TiRhGe, (11$\bar{2}$0) slab, ca. 9 Å thick, in the ordered crystal's own setting by HSE06 → computed E$_{gap}$ 0.00 eV
(100)-oriented ZrNi$_{2}$Si$_{2}$ surface in #139, 7.5 Å thick layer by HSE06 → E$_{vac}$ − E$_{F}$ 4.55 eV
YRuP in #189, Au atom occupying a Ru lattice site (Au$_{Ru}$), 1 in every 9 substituted by r2SCAN+rVV10 → DOS within ~0.4 eV of E$_{F}$ 0.355 states/eV per atom
body-centered cubic Au by r2SCAN → lattice parameter along the a axis 3.279 Å, ρ 18.55 g/cc, ⟨d$_{NN}$⟩ 2.840 Å, minimum nearest-neighbour distance 2.840 Å; vs lab value: Au (Fm-3m): density = 19.3 g/cm³ (pure)
(010)-oriented MnFe$_{6}$Al$_{5}$ surface in #65, 6.0 Å thick layer by HSE06 (remark: doubtful) → E$_{vac}$ − E$_{F}$ 4.57 eV
Y6LiCu11Sn3Ge9 in P2 by r2SCAN+D3(BJ)-ATM → DOS within ~0.4 eV of E$_{F}$ 0.303 states/eV per atom
(100)-oriented BaMgO$_{2}$ surface in #129, 7.8 Å thick layer by r2SCAN+D4 → computed smallest valence-to-conduction band gap at the same k-point 3.324 eV
antiperovskite Ba3SnO in Pm-3m, As substituting for O, 1 in 8 by HSE06 → computed gap between the highest occupied and lowest unoccupied levels 0.000 eV
(11$\bar{2}$0)-oriented Be$_{6}$NiZn surface in #166, 5.5 Å thick layer by r2SCAN+rVV10 → surface energy per unit area 1.97 J m⁻²
Zr$_{2}$NbSi$_{2}$ in #127, neutral H interstitial (H$_{i}$), 30-atom host supercell, chemical potentials taken from the elemental phases by r2SCAN+D3(BJ)-ATM → E$_{f}$ -0.92 eV
(110)-oriented NbNiSn surface in #216, 12.6 Å thick layer by r2SCAN+rVV10 → DOS within ~0.2 eV of E$_{F}$ 0.584 states/eV per atom
ZrCoSi$_{2}$ in #71, Hf atom occupying a Zr lattice site (Hf$_{Zr}$) (14-fold site), 1 in every 8 substituted by HSE06 → substitutional energy 0.33 eV